DFT results

* SrLaZn2 (P4/mmm): r2SCAN number of electrons in occupied 5d states per La atom 2.9, lanthanum 5d band centre (filled states only, Fermi level at zero) -1.57 eV, number of electrons in occupied 4f states per La atom 0.2, lanthanum 4f band centre (filled states only, Fermi level at zero) -0.85 eV, number of electrons in occupied 3d states per Zn atom 10, zinc 3d band centre (filled states only, Fermi level at zero) -7.21 eV
* C16H14N2O4Pb (C2/c): r2SCAN+rVV10 shifted to the HSE06 gap index of refraction at 17° to the a-axis for a wavelength of 589 nm 1.64, b-axis refractive index at 589 nm 1.96, principal refractive index at 589 nm (axis inclined 33° to c) 2.07
* C18H12MnN2O4 (P-1): r2SCAN+rVV10 electron density-of-states effective mass 6.8 mₑ, effective density of states in the conduction band at 300 K 4.5e+20 cm^-3, energy distance to the next-lowest conduction band with the same spin orientation 0.00 eV, m_h* (DOS) 14 mₑ, 300 K effective density of valence-band states N_V 1.3e+21 cm^-3, energy separation to the next valence band of the same spin 0.00 eV
* orthorhombic BaSr2SnO5 (Immm): r2SCAN pressure derivative of the band gap 58.4 meV/GPa, calculated bandgap volume deformation potential α_V -6.36 eV, calculated volume deformation potential of the minimum direct band gap -6.61 eV, bulk modulus 109 GPa
* tetragonal Cr9FeB6 (I4/m): r2SCAN free-carrier plasma frequency 2.12 eV, rms electron group velocity at E_F 1.69 ×10⁵ m/s, electrical resistivity times electron MFP 19.9 ×10⁻¹⁶ Ω m², lowest free-carrier plasma energy 1.82 eV, maximum plasma frequency 2.26 eV, resistivity–mean free path product along the best axis 17.9 ×10⁻¹⁶ Ω m²
* triclinic Sb2CNS3F11 (P-1): r2SCAN+rVV10 enthalpy of formation -1.75 eV atom⁻¹
* double perovskite La2ZnPtO6: HSE06 calculated smallest direct band-gap energy E_g,dir 3.35 eV, calculated band gap with SOC 3.27 eV, calculated min. direct gap (incl. SOC) 3.27 eV
* orthorhombic Sr6Ag3Fe5O10Se4 (C222): r2SCAN number of electrons in occupied 4d states per Ag atom 9.8, silver 4d band centre (filled states only, Fermi level at zero) -5.21 eV, number of electrons in occupied 3d states per Fe atom 6.0, iron 3d band centre (filled states only, Fermi level at zero) -5.03 eV, number of electrons in occupied 2p states per O atom 5.2, oxygen 2p band centre (filled states only, Fermi level at zero) -4.70 eV
* Ti3Zn2Al2 (Cmmm): r2SCAN Ti-3d N(E_F) per eV per Ti atom 0.99, Zn-3d N(E_F) per eV per Zn atom 0.017, Al-3p N(E_F) per eV per Al atom 0.11
* triclinic C19H13N3 (P-1): r2SCAN+rVV10 convex hull distance ΔE_hull 326 meV atom⁻¹, cohesive energy E_c 5.30 eV atom⁻¹, D_calc 1.34 g/cm^3
* tetragonal Pd2Pt (I4/mmm): r2SCAN average imaginary part of the interband relative permittivity (800–2500 nm) 47
* orthorhombic Na2LiRhH4 (Cmcm): r2SCAN electron band mass 0.35 mₑ
* Zr3Pt4 (R-3): r2SCAN λ_dip (reflectance) 440 nm, reflectance at the dip 45 %
* Sn4SeS5 (C2/m): r2SCAN+rVV10 DOS at E_F with SOC 0.27 per eV per atom
* orthorhombic TiV2As3 (Pmc2_1): r2SCAN average Bader volume of Ti 10.6 Å3, average Bader volume of V 11.1 Å3, average Bader volume of As 21.8 Å3
* Heusler Ru2NbGa: r2SCAN bulk modulus B_0 252 GPa